Within mBEEF, a Se atom occupying a F lattice site (site 1 of 3) in sodium hexafluoroscandate in P21/c, #14 (sublattice concentration 1/24) (remark: doubtful: it includes the strain energy of another functional's geometry) is found to have a substitution energy of 6.42 eV.

A Zn atom occupying a Cd lattice site in Cd2MnSbO6 in C2/m, #12 (sublattice concentration 1/8) was studied in HSE06 (remark: not the ground state), where its substitution energy equals -0.38 eV.